DFT results

ordered Hf0.5Zr0.5Bi2 (P2/m, #10) by r2SCAN+rVV10 -> total DOS at the Fermi energy calculated with SOC 0.38 per eV per atom
TiMn2Pt (P4/mmm, #123) by DFT-r2SCAN -> total DOS at the Fermi energy calculated with SOC 0.51 per eV per atom, spin-orbit-corrected cohesive energy E_coh 4.62 eV atom⁻¹
ZrAu3 (Pmmn, #59) by DFT-r2SCAN -> total DOS at the Fermi energy calculated with SOC 0.48 per eV per atom
Zr4Ta2C5 (C2/m, #12) by DFT-r2SCAN -> total DOS at the Fermi energy calculated with SOC 0.25 per eV per atom, spin-orbit-corrected cohesive energy E_coh 7.78 eV atom⁻¹